Simulation summary

formula & system & theory & remark & result \\
\hline
Rh self-diffusion along the coincidence interface of Rh(111) with bcc Ta(110) & matched at 6:5 surface cells, rotated by 19.5°, Ta strained by -0.4% and -2.4% & DFT-PBEsol & the same calculation in r2SCAN missed its lab check; an idealized interface; metastable, as the host can rebuild around the defect; the defect probably lies lower away from the interface & Em^SIA along [-101] for Rh 0.70 eV; Em^SIA along [1-21] for Rh 0.70 eV \\
Rh self-diffusion along the Σ5 (001) twist grain boundary in fcc Rh & - & RPBE & the same calculation in r2SCAN missed its lab check; may depend on the cell's width & Em^SIA along [310] for Rh 0.41 eV; Em^SIA along [-130] for Rh 0.41 eV \\